Computed values

freestanding (101)-oriented tetragonal Hf₀.₅Zr₀.₅O₂ (P42/nmc) thin film with a thickness of 6 cation layers, hkl referred to a 3.6×3.6×5.2 Å cell, Hf/Zr alternating planes, clean surfaces, 2 In substituting Hf and 1 O vacancy per 45 Å², dopants in cation layer 2; r²SCAN+rVV10 (remark: not checked against measurements; the doped film is only metastable; the k-mesh can miss a band edge); ionization energy of the surface near the dopants: 6.16 eV; ionisation energy of the far face: 7.15 eV; dopant-side electron affinity: 2.30 eV; depth of the conduction band minimum below the vacuum level of the far face: 3.28 eV; calculated E_g (counting any surface states): 3.87 eV
a free-standing (111) film of 5 cation layers cut from non-polar orthorhombic (Pbcn) Hf0.5Zr0.5O2, indexed on a 4.9 × 5.7 × 5.2 Å cell, Hf and Zr in alternate planes, with 1 HF taken up on each face per 48 Å² cell; one-shot HSE06 on r²SCAN+rVV10 orbitals and geometries (remark: this method missed its lab check; it may have no barrier to the lower form; sensitive to the arrangement of H; only metastable; the k-mesh can miss a band edge); ionisation energy from the bulk band edge (face with the higher vacuum level): 8.80 eV; bulk-referenced ionization potential on the side with the lower vacuum level: 8.71 eV
a free-standing (010) film of 2 cation layers cut from polar orthorhombic (Pca21) HfO2, polar axis c, with 2 × (O replaced by 2 F) on each face per 26 Å² cell; HSE06 on r²SCAN+rVV10 geometries (remark: not checked against measurements; it may have no barrier to the lower form; only metastable; the k-mesh can miss a band edge); IP (average of both sides): 11.45 eV; electron affinity averaged over both surfaces: 4.04 eV; calculated E_g (counting any surface states): 7.41 eV
free-standing ZnO(110) film, zinc blende (F-43m), 10 cation layers, hkl for a 4.5 × 4.5 × 4.5 Å cell, 2×2 in-plane cell, +6 H₂O per face per 58 Å²; r²SCAN+rVV10 (remark: not checked against measurements; sensitive to the arrangement of H; the k-mesh can miss a band edge); IP (average of both sides): 5.22 eV; electron affinity averaged over both surfaces: 3.75 eV; calculated E_g (counting any surface states): 1.47 eV
freestanding (101)-oriented tetragonal ZrO₂ (P42/nmc) thin film with a thickness of 6 cation layers, hkl for a, b, c = 3.6, 3.6, 5.2 Å, (1×2) lateral supercell, no adsorbates, 2 Al_Zr and 1 V_O in each 91 Å² surface cell, dopants in cation layer 1; r²SCAN+rVV10 (remark: not checked against measurements; the k-mesh can miss a band edge); ionization energy of the surface near the dopants: 7.27 eV; ionisation energy of the far face: 7.20 eV; dopant-side electron affinity: 2.92 eV; depth of the conduction band minimum below the vacuum level of the far face: 2.84 eV; calculated E_g (counting any surface states): 4.35 eV
isolated GaN(101̄0) slab of 6 cation planes built from the P6_3mc wurtzite phase, 1 Sc_Ga in a bare 2×1 cell of 33 Å², dopants in the first subsurface cation layer; one-shot HSE06 on r²SCAN+rVV10 orbitals and geometries (remark: not checked against measurements; the k-mesh can miss a band edge); ionization energy of the surface near the dopants: 6.30 eV; ionisation energy of the far face: 6.52 eV; dopant-side electron affinity: 3.40 eV; depth of the conduction band minimum below the vacuum level of the far face: 3.62 eV; calculated E_g (counting any surface states): 2.90 eV
unsupported (110) slab of rutile TiO₂ (space group P42/mnm) containing 6 cation layers, 2×1 cell, bare, doped with 1 N for O and 1 F for O per 38 Å² cell, dopants in the middle layers; r²SCAN+rVV10 (remark: not checked against measurements; the k-mesh can miss a band edge); ionization energy of the surface with the higher vacuum level: 7.58 eV; surface ionization potential on the side where the vacuum level lies lower: 7.44 eV; electron affinity χ on the side with the higher vacuum level: 5.40 eV; electron affinity (EA) on the lower-vacuum-level side: 5.27 eV; calculated E_g (counting any surface states): 2.18 eV
a free-standing (001) film of 6 cation layers cut from monoclinic (P21/c) Hf0.5Zr0.5O2, Hf and Zr in alternate planes, 2×1 cell, bare, doped with 2 Y for Hf and 1 O vacancy per 53 Å² cell, dopants in the middle layers; r²SCAN+rVV10 (remark: not checked against measurements; the k-mesh can miss a band edge); I_P at the higher-vacuum-level face (pre-doping): 7.96 eV; E_vac − E_VBM at the face with the lower vacuum level before doping: 7.34 eV; electron affinity at the face with the higher vacuum level before doping: 3.97 eV; χ at the face whose vacuum level was lower before doping: 3.35 eV; calculated E_g (counting any surface states): 3.98 eV